First-principles data

According to r2SCAN, Ge2WO5 (P1) has a density ρ of 5.69 g/cm³, an energy relative to competing phases of 78 meV/atom and a cohesive energy of the solid of 5.51 eV per atom.
According to rev-vdW-DF2, Bi2PoTe2 (R-3m) has a formation energy from the elements of -0.17 eV per atom.
According to the learned potential PET-OMATPES, at its own relaxed structure and not DFT's, Cr2Si (Pmmm) has a MLIP-relaxed volume of 11.37 Å³/atom, a ML-potential energy of formation for structures optimised with the same potential of -0.197 eV per atom and a formation energy with respect to competing phases, with relaxations and energies from the same ML interatomic potential of 137 meV/atom.
According to r2SCAN, Sc2MoO6 (I-42m) (no spin) has an atomic volume of 12.1 Å³/atom.
At the r2SCAN level, Al2Si2O7 (P-1) shows an incompressibility of 264 GPa.
According to r2SCAN, Li5Nb6O18 (P1) (remark: the magnetic order is undecided) has a net magnetic moment μ of 0.03 μB per atom.
At the r2SCAN level, LiC10 (Cmmm) shows a density ρ of 2.16 g/cm³, a cohesive energy of the solid of 7.08 eV per atom and a DOS at the Fermi level of 0.148 per eV per atom.
According to r2SCAN, LiTiV2S4 (P-3m1) (remark: the magnetic order is undecided) has a maximum atomic magnetic moment μ_max of 2.02 μ_B, a saturation magnetization of 0.09 T, a magnitude of the spin polarisation P at the Fermi energy of 83 % and an energy by which FM order is favored over the best competing order of -61.3 meV per magnetic atom.